First-principles data

Task: estimate the PET-MAD-S 1.6+D3(BJ) (machine-learned potential) result for Sn₄TiS₈Se₂ (space group No. 156).
Answer: lowest zone-center optical phonon frequency (negative if imaginary) 15.44 1/cm

Q: What does GGA-PBEsol give for a free-standing 2D crystal of lead(II) oxide (PbO)?
A: The lowest zone-center optical phonon frequency (negative if imaginary) is 79.58 1/cm.

Task: estimate the GGA-PBEsol result for InAl2Sb3 (space group I-4m2) (on the lattice of GaAl2Sb3).
Answer: lowest zone-center optical phonon frequency (negative if imaginary) 38.33 1/cm

Q: What does GGA-PBE give for BiTe (space group Fm-3m) (+1.5% biaxial strain in the (110) plane)?
A: The lowest zone-center optical phonon frequency (negative if imaginary) is 81.64 1/cm.

Q: What does DFT-LDA give for CsS2 (space group I4/mmm)?
A: The lowest zone-center optical phonon frequency (negative if imaginary) is 117.1 1/cm.

Q: What does Stillinger-Weber (force field) give for Zn₃S₂Te (space group No. 119) (-3% biaxial strain parallel to (001))?
A: The lowest zone-center optical phonon frequency (negative if imaginary) is 89.89 1/cm.

Q: What does PET-MAD-S 1.6 (machine-learned potential) give for Na₆CS (space group No. 47)?
A: The lowest zone-center optical phonon frequency (negative if imaginary) is -72.28 1/cm.

Task: estimate the PET-MAD-S 1.6+D3(BJ) (machine-learned potential) result for CrWS₂Se₂ (space group No. 156) (-3% biaxial strain parallel to (0001)).
Answer: lowest zone-center optical phonon frequency (negative if imaginary) 21.10 1/cm

Task: estimate the MACE-MPA-0 (machine-learned potential) result for a sheet of PdTe2 (-1% biaxial strain in its plane).
Answer: lowest zone-center optical phonon frequency (negative if imaginary) 47.51 1/cm

Task: estimate the PBEsol+D3(BJ) result for Al₃LuO₆ (space group No. 146).
Answer: lowest zone-center optical phonon frequency (negative if imaginary) 148.9 1/cm

Task: estimate the PBEsol+D3 result for InBiSe₂Te (space group No. 160).
Answer: lowest zone-center optical phonon frequency (negative if imaginary) 55.37 1/cm

Task: estimate the GGA-PBE result for ordered NaI₀.₇₅Cl₀.₂₅ (space group No. 221).
Answer: lowest zone-center optical phonon frequency (negative if imaginary) -75.23 1/cm

Q: What does PET-MAD-S 1.6 (machine-learned potential) give for In₂Sc₂YN₅ (space group No. 44)?
A: The lowest zone-center optical phonon frequency (negative if imaginary) is 110.7 1/cm.

Task: estimate the PET-OMAD-S+D3(BJ) (machine-learned potential) result for ordered In₀.₅Ga₀.₅S (space group No. 186) (cell parameters taken from InGaSe₂).
Answer: lowest zone-center optical phonon frequency (negative if imaginary) 15.37 1/cm

Task: estimate the GGA-PBE result for rutile ZnF2 (space group P42/mnm) (+2.4% biaxial strain in the (001) plane, other dimensions held).
Answer: lowest zone-center optical phonon frequency (negative if imaginary) 92.35 1/cm

Task: estimate the r2SCAN meta-GGA result for ordered Ge₀.₅Si₂.₅N₄ (space group No. 6) (-3.6% biaxial strain parallel to (100)).
Answer: lowest zone-center optical phonon frequency (negative if imaginary) 154.4 1/cm, average ε_∞ 4.079 and zero-frequency electronic refractive index (directional average) 2.020

Task: estimate the PET-MAD-S 1.6 (machine-learned potential) result for Al₃YB₂N₆ (space group No. 156).
Answer: lowest zone-center optical phonon frequency (negative if imaginary) -47.97 1/cm

Task: estimate the MACE-MPA-0 (machine-learned potential) result for 4H-silver (space group No. 194) (+0.75% axial strain in the [11̄00] direction).
Answer: lowest zone-center optical phonon frequency (negative if imaginary) 45.34 1/cm

Task: estimate the r2SCAN meta-GGA result for Hg₂MgS₃ (space group No. 156).
Answer: lowest zone-center optical phonon frequency (negative if imaginary) 22.81 1/cm

Task: estimate the SevenNet-l3i5 (machine-learned potential) result for ordered Ba₀.₅Sr₀.₅PbO₃ (space group No. 123).
Answer: lowest zone-center optical phonon frequency (negative if imaginary) -94.84 1/cm

Task: estimate the CHGNet 0.3.0 (machine-learned potential) result for FeMnIn₂O₆ (space group No. 187).
Answer: lowest zone-center optical phonon frequency (negative if imaginary) 67.90 1/cm

Task: estimate the PET-OMat-S+D3(BJ) (machine-learned potential) result for indium oxybromide (InOBr) (space group No. 59).
Answer: lowest zone-center optical phonon frequency (negative if imaginary) 43.41 1/cm

Task: estimate the DFT-LDA result for ordered Hf₀.₅Ti₀.₅O₂ (space group No. 119) (+0.8% biaxial strain parallel to (001)).
Answer: lowest zone-center optical phonon frequency (negative if imaginary) -99.94 1/cm

Q: What does GGA-PBEsol give for IrVSi (space group No. 216)?
A: The lowest zone-center optical phonon frequency (negative if imaginary) is 255.4 1/cm.